Computed values

crystal; case; theory; remark; result
clean (110) facet of RuAl; ordered monolayer of the carboxylic acid C7HF5O2 (R-COOH → RCOO* + ½ H2, R = pentafluorophenyl), 2.66 molecules per nm², 1 per cell; rev-vdW-DF2; "not checked against measurements; r2SCAN+rVV10's magnetism here may be an artefact"; "per-molecule reaction energy ΔE_r (from the uncoated surface and gaseous reactant, ΔE_r < 0 favorable) -1.65 eV; reaction energy per unit area relative to the uncoated surface and gas-phase molecules (negative = favorable) -4.4 eV/nm²; Φ_bare 4.94 eV"
(110) face of bare copper; ordered monolayer of the phosphonic acid C10H6F17O3P (R-PO(OH)2 → RPO3H* + ½ H2, R = 1H,1H,2H,2H-perfluorodecyl), 3.72 molecules per nm², 2 per cell; optB88-vdW on rev-vdW-DF2 geometries; "not checked against measurements; a thicker slab binds a little more weakly"; per-molecule reaction energy ΔE_r (from the uncoated surface and gaseous reactant, ΔE_r < 0 favorable) -3.21 eV
bare α-Al2O3(1-102); ordered monolayer of the phosphonic acid C6H7O3P (R-PO(OH)2 → RPO3H* + H*, R = phenyl, H* on a surface anion), 4.11 molecules per nm², 2 per cell; BEEF-vdW on rev-vdW-DF2 geometries; "not checked against measurements; protons moved, so the layer isn't quite the equation's product"; per-molecule reaction energy ΔE_r (from the uncoated surface and gaseous reactant, ΔE_r < 0 favorable) -3.72 eV
bare monoclinic ZrO2(-111) substrate; ordered monolayer of the thiol C11H25NS (R-SH → RS* + H*, R = 11-aminoundecyl, H* on a surface anion), 2.25 molecules per nm², 1 per cell; BEEF-vdW on rev-vdW-DF2 geometries; not checked against measurements; per-molecule reaction energy ΔE_r (from the uncoated surface and gaseous reactant, ΔE_r < 0 favorable) -1.77 eV
(111) face of bare rhodium; ordered monolayer of the alcohol C4H10O (R-OH → RO* + ½ H2, R = butyl), 4.6 molecules per nm², 2 per cell; BEEF-vdW on rev-vdW-DF2 geometries; not checked against measurements; "per-molecule reaction energy ΔE_r (from the uncoated surface and gaseous reactant, ΔE_r < 0 favorable) -0.18 eV; Φ_bare 5.36 eV"
clean rutile SnO2(110) slab; ordered monolayer of the carboxylic acid C12H24O2 (R-COOH → RCOO* + H*, R = undecyl, H* on a surface anion), 2.33 molecules per nm², 1 per cell; r²SCAN+rVV10 on rev-vdW-DF2 geometries; "not checked against measurements; sensitive to the slab's thickness"; per-molecule reaction energy ΔE_r (from the uncoated surface and gaseous reactant, ΔE_r < 0 favorable) -3.72 eV
clean rutile TiO2(110) slab; ordered monolayer of the phosphonic acid C12H11O3P (R-PO(OH)2 → RPO3H* + H*, R = biphenyl-4-yl, H* on a surface anion), 5.23 molecules per nm², 2 per cell; r²SCAN+rVV10 on rev-vdW-DF2 geometries; "not checked against measurements; sensitive to the slab's thickness; not every molecule is bonded to the surface; protons moved, so the layer isn't quite the equation's product"; per-molecule reaction energy ΔE_r (from the uncoated surface and gaseous reactant, ΔE_r < 0 favorable) -2.60 eV
(111) face of bare silver; ordered monolayer of the alcohol C4H10O (R-OH → RO* + ½ H2, R = butyl), 3.97 molecules per nm², 2 per cell; rev-vdW-DF2; not checked against measurements; "per-molecule reaction energy ΔE_r (from the uncoated surface and gaseous reactant, ΔE_r < 0 favorable) -0.02 eV; reaction energy per unit area relative to the uncoated surface and gas-phase molecules (negative = favorable) -0.1 eV/nm²; Φ_bare 4.77 eV"
bare tetragonal SrTiO3(001), TiO2-ended; ordered monolayer of the thiol C12H26S (R-SH → RS* + H*, R = dodecyl, H* on a surface anion), 3.3 molecules per nm², 1 per cell; BEEF-vdW on rev-vdW-DF2 geometries; not checked against measurements; per-molecule reaction energy ΔE_r (from the uncoated surface and gaseous reactant, ΔE_r < 0 favorable) -1.62 eV
(0001) face of bare cobalt; ordered monolayer of the alcohol C18H38O (R-OH → RO* + ½ H2, R = octadecyl), 5.44 molecules per nm², 2 per cell; r²SCAN+rVV10 on rev-vdW-DF2 geometries; not checked against measurements; "per-molecule reaction energy ΔE_r (from the uncoated surface and gaseous reactant, ΔE_r < 0 favorable) -2.21 eV; Φ_bare 5.12 eV"
Si(110) with a full monolayer of atomic H in atop positions; ordered monolayer of the alkyne C12H5F17 (Si-H* + R-C≡CH → Si-CH=CHR*, R = 1H,1H,2H,2H-perfluorodecyl), 2.39 molecules per nm², 1 per cell; r²SCAN+rVV10 on rev-vdW-DF2 geometries; not checked against measurements; per-molecule reaction energy ΔE_r (from the uncoated surface and gaseous reactant, ΔE_r < 0 favorable) -2.82 eV
bare CoSi2(111), ending in a Si-Co-Si trilayer; ordered monolayer of the carboxylic acid C9H18O2 (R-COOH → RCOO* + ½ H2, R = octyl), 4.1 molecules per nm², 2 per cell; r²SCAN+rVV10 on rev-vdW-DF2 geometries; not checked against measurements; "per-molecule reaction energy ΔE_r (from the uncoated surface and gaseous reactant, ΔE_r < 0 favorable) -2.05 eV; Φ_bare 5.34 eV"
4H-SiC (0001) bearing a single OH on each uppermost Si atom; ordered monolayer of the silanetriol C11H26O3Si (O-H* + R-Si(OH)3 → O-Si(OH)2R* + H2O, R = undecyl), 4.88 molecules per nm², 2 per cell; optB88-vdW on rev-vdW-DF2 geometries; "not checked against measurements; on the hexagonally stacked one of this polytype's two terraces; the silanes aren't cross-linked"; per-molecule reaction energy ΔE_r (from the uncoated surface and gaseous reactant, ΔE_r < 0 favorable) -1.14 eV
bare AlN(10-10); ordered monolayer of the thiol C11H25NS (R-SH → RS* + H*, R = 11-aminoundecyl, H* on a surface anion), 4.32 molecules per nm², 2 per cell; r²SCAN+rVV10 on rev-vdW-DF2 geometries; not checked against measurements; per-molecule reaction energy ΔE_r (from the uncoated surface and gaseous reactant, ΔE_r < 0 favorable) -4.09 eV
bare Au(111); ordered monolayer of the sulfonic acid C18H38O3S (R-SO3H → RSO3* + ½ H2, R = octadecyl), 4.58 molecules per nm², 1 per cell; optB88-vdW on rev-vdW-DF2 geometries; "not checked against measurements; without the herringbone reconstruction"; per-molecule reaction energy ΔE_r (from the uncoated surface and gaseous reactant, ΔE_r < 0 favorable) -2.34 eV
(0001) face of bare ruthenium; ordered monolayer of the amine C18H39N (R-NH2 → RNH2*, R = octadecyl), 3.97 molecules per nm², 1 per cell; optB88-vdW on rev-vdW-DF2 geometries; not checked against measurements; per-molecule reaction energy ΔE_r (from the uncoated surface and gaseous reactant, ΔE_r < 0 favorable) -3.21 eV
bare Nb(110); ordered monolayer of the thiol C4H10S (R-SH → RS* + ½ H2, R = butyl), 5.21 molecules per nm², 2 per cell; BEEF-vdW on rev-vdW-DF2 geometries; not checked against measurements; "per-molecule reaction energy ΔE_r (from the uncoated surface and gaseous reactant, ΔE_r < 0 favorable) -2.39 eV; Φ_bare 4.69 eV"
clean (100) facet of TiN; ordered monolayer of the alcohol C12H26O (R-OH → RO* + ½ H2, R = dodecyl), 3.74 molecules per nm², 1 per cell; BEEF-vdW on rev-vdW-DF2 geometries; not checked against measurements; "per-molecule reaction energy ΔE_r (from the uncoated surface and gaseous reactant, ΔE_r < 0 favorable) -1.90 eV; Φ_bare 3.15 eV"
bare tetragonal W2N(001), of the β-Mo2N type; ordered monolayer of the thiol C12H26S (R-SH → RS* + ½ H2, R = dodecyl), 3.64 molecules per nm², 2 per cell; optB88-vdW on rev-vdW-DF2 geometries; "not checked against measurements; the uncoated surface has a lower, rebuilt form"; per-molecule reaction energy ΔE_r (from the uncoated surface and gaseous reactant, ΔE_r < 0 favorable) -3.56 eV
clean β-Ga2O3 (010) surface; ordered monolayer of the amine C12H27N (R-NH2 → RNH2*, R = dodecyl), 2.91 molecules per nm², 2 per cell; rev-vdW-DF2; "not checked against measurements; the uncoated surface has a lower, rebuilt form; includes a rearrangement of the surface"; "per-molecule reaction energy ΔE_r (from the uncoated surface and gaseous reactant, ΔE_r < 0 favorable) -2.59 eV; reaction energy per unit area relative to the uncoated surface and gas-phase molecules (negative = favorable) -7.5 eV/nm²"
(111) face of bare iridium; ordered monolayer of the carboxylic acid C9H18O2 (R-COOH → RCOO* + ½ H2, R = octyl), 4.49 molecules per nm², 2 per cell; BEEF-vdW on rev-vdW-DF2 geometries; "not checked against measurements; a thicker slab probably binds a little more strongly"; per-molecule reaction energy ΔE_r (from the uncoated surface and gaseous reactant, ΔE_r < 0 favorable) -0.98 eV
(111) face of bare aluminum; ordered monolayer of the phosphonic acid C6H2F5O3P (R-PO(OH)2 → RPO3H* + ½ H2, R = pentafluorophenyl), 2.9 molecules per nm², 1 per cell; r²SCAN+rVV10 on rev-vdW-DF2 geometries; "not checked against measurements; a thicker slab binds a little more weakly"; per-molecule reaction energy ΔE_r (from the uncoated surface and gaseous reactant, ΔE_r < 0 favorable) -2.69 eV
(111) face of bare platinum; ordered monolayer of the thiol C7H8S (R-SH → RS* + ½ H2, R = benzyl), 5 molecules per nm², 2 per cell; optB88-vdW on rev-vdW-DF2 geometries; not checked against measurements; per-molecule reaction energy ΔE_r (from the uncoated surface and gaseous reactant, ΔE_r < 0 favorable) -1.92 eV
clean rutile GeO2(110) slab; ordered monolayer of the phosphonic acid C4H11O3P (R-PO(OH)2 → RPO3H* + H*, R = butyl, H* on a surface anion), 4.2 molecules per nm², 3 per cell; r²SCAN+rVV10 on rev-vdW-DF2 geometries; "not checked against measurements; sensitive to the slab's thickness; not every molecule is bonded to the surface; protons moved, so the layer isn't quite the equation's product"; per-molecule reaction energy ΔE_r (from the uncoated surface and gaseous reactant, ΔE_r < 0 favorable) -3.01 eV
(0001) face of bare titanium; ordered monolayer of the amine C18H39N (R-NH2 → RNH2*, R = octadecyl), 5.39 molecules per nm², 2 per cell; BEEF-vdW on rev-vdW-DF2 geometries; "not checked against measurements; r2SCAN+rVV10's magnetism here may be an artefact; without spin, though the layer may be magnetic"; per-molecule reaction energy ΔE_r (from the uncoated surface and gaseous reactant, ΔE_r < 0 favorable) -1.92 eV
bare NiAl(110); ordered monolayer of the phosphonic acid C2H7O3P (R-PO(OH)2 → RPO3H* + ½ H2, R = ethyl), 4.33 molecules per nm², 1 per cell; optB88-vdW on rev-vdW-DF2 geometries; not checked against measurements; per-molecule reaction energy ΔE_r (from the uncoated surface and gaseous reactant, ΔE_r < 0 favorable) -2.68 eV
clean (10-10) facet of GaN; ordered monolayer of the carboxylic acid C7H5F9O2 (R-COOH → RCOO* + H*, R = 1H,1H,2H,2H-perfluorohexyl, H* on a surface anion), 2.43 molecules per nm², 2 per cell; r²SCAN+rVV10 on rev-vdW-DF2 geometries; not checked against measurements; per-molecule reaction energy ΔE_r (from the uncoated surface and gaseous reactant, ΔE_r < 0 favorable) -4.29 eV
(110) face of bare tantalum; ordered monolayer of the carboxylic acid C5H10O2 (R-COOH → RCOO* + ½ H2, R = butyl), 3.72 molecules per nm², 2 per cell; optB88-vdW on rev-vdW-DF2 geometries; "not checked against measurements; a carboxylate has bent over, and binds through its carbon too"; per-molecule reaction energy ΔE_r (from the uncoated surface and gaseous reactant, ΔE_r < 0 favorable) -3.86 eV
(111) face of bare nickel; ordered monolayer of the carboxylic acid C13H23F3O2 (R-COOH → RCOO* + ½ H2, R = 12,12,12-trifluorododecyl), 3.21 molecules per nm², 1 per cell; r²SCAN+rVV10 on rev-vdW-DF2 geometries; not checked against measurements; "per-molecule reaction energy ΔE_r (from the uncoated surface and gaseous reactant, ΔE_r < 0 favorable) -2.10 eV; Φ_bare 5.02 eV"
clean (110) facet of RuO2; ordered monolayer of the sulfonic acid C4H10O3S (R-SO3H → RSO3* + H*, R = butyl, H* on a surface anion), 2.55 molecules per nm², 1 per cell; BEEF-vdW on rev-vdW-DF2 geometries; "not checked against measurements; r2SCAN+rVV10's magnetism here may be an artefact; without spin, though the layer may be magnetic"; per-molecule reaction energy ΔE_r (from the uncoated surface and gaseous reactant, ΔE_r < 0 favorable) -2.82 eV
bare β-Mo2N(001); ordered monolayer of the carboxylic acid C7H6O2 (R-COOH → RCOO* + ½ H2, R = phenyl), 3.69 molecules per nm², 2 per cell; r²SCAN+rVV10 on rev-vdW-DF2 geometries; "not checked against measurements; r2SCAN+rVV10's magnetism here may be an artefact; the uncoated surface has a lower, rebuilt form"; per-molecule reaction energy ΔE_r (from the uncoated surface and gaseous reactant, ΔE_r < 0 favorable) -2.95 eV
(111) face of bare palladium; ordered monolayer of the phosphonic acid C10H6F17O3P (R-PO(OH)2 → RPO3H* + ½ H2, R = 1H,1H,2H,2H-perfluorodecyl), 2.54 molecules per nm², 1 per cell; rev-vdW-DF2; "not checked against measurements; r2SCAN+rVV10's magnetism here may be an artefact; without spin, though the layer may be magnetic"; "per-molecule reaction energy ΔE_r (from the uncoated surface and gaseous reactant, ΔE_r < 0 favorable) -1.50 eV; reaction energy per unit area relative to the uncoated surface and gas-phase molecules (negative = favorable) -3.8 eV/nm²"